Simulation summary

According to r²SCAN with HSE06 band edges, titanium-site niobium (Nb_{Ti}) in titanium dioxide-II (in the growth limit that most favours this defect) (remark: further charges may be stable) has a formation energy with Fermi level at valence band top (charge +1) of -3.36 eV.
According to r²SCAN + spin-orbit coupling, LiMgVF6 [P42nm] has a magnetic anisotropy constant of 0.13 MJ/m³, a magnetic anisotropy energy of 0.080 meV per magnetic atom, a magnetic anisotropy field of 1.4 T, a magnetic hardness parameter of 1.70 and a bound on the energy product of 11 kJ/m³.
According to DFT (r2SCAN), Li2Ac3OsO9 [P-3m1] has a field gradient Vzz (Os) of -2.05 ×10²¹ V/m², a field gradient's asymmetry (Os) of 0.00, a quadrupole coupling size (Os) of 42.6 MHz and a highest NQR line (Os) of 21.3 MHz.
According to DFT (r2SCAN), La2ZnGe [P21/m] has an energy above hull of 50 meV/atom, a cohesive energy of 3.98 eV/atom, a states at Fermi level of 0.37 per eV per atom and an unenhanced Sommerfeld coefficient of 3.48 mJ/(mol K²).